DFT results

GaN, nearest-neighbor Sc$_\text{Ga}$–F$_\text{i}$ pair, charge -1, atom: Sc with 1 F at 1.97 Å and 4 N at 2.09 to 2.15 Å, part of the defect by PBEsol ΔSCF on r2SCAN geometries (remark: such values missed their lab check, which had only other elements) -> Sc 2p core-level binding energy shift relative to substitutional Sc on the Ga site in charge state 0 -0.31 eV